Simulation summary

Q: What does harmonic transition-state theory on RPBE//rev-vdW-DF2 give for the Mo(111) surface reaction step Al(CH3)3F(s) + MoF5(s) → Al(CH3)2F(s) + Mo(CH3)F5(s), with (s) denoting an adsorbed surface species (remark: only an estimate, as no saddle converged; further bonds break past the saddle)?
A: The base-10 logarithm of the per-site forward rate constant in s⁻¹ at 200 °C and unit coverages is -7.4, the base-10 logarithm of the per-site forward rate constant in s⁻¹ at 300 °C and unit coverages is -3.7, the base-10 logarithm of the per-site forward rate constant in s⁻¹ at 400 °C and unit coverages is -1.0 and the log10 of the reverse reaction rate per site in s⁻¹ at unit coverages and 300 °C is -5.8.

Q: What does harmonic transition-state theory on RPBE//rev-vdW-DF2 give for the surface reaction Al(CH3)2* + NiCl2* ⟶ Al(CH3)2Cl* + NiCl* on the Al-terminated NiAl(100) slab (remark: close to its periodic image, so may depend on the cell's size; further bonds break past the saddle)?
A: The base-10 logarithm of the per-site forward rate constant in s⁻¹ at 200 °C and unit coverages is 6.6, the base-10 logarithm of the per-site forward rate constant in s⁻¹ at 300 °C and unit coverages is 7.7, the base-10 logarithm of the per-site forward rate constant in s⁻¹ at 400 °C and unit coverages is 8.4 and the log10 of the reverse reaction rate per site in s⁻¹ at unit coverages and 300 °C is 8.4.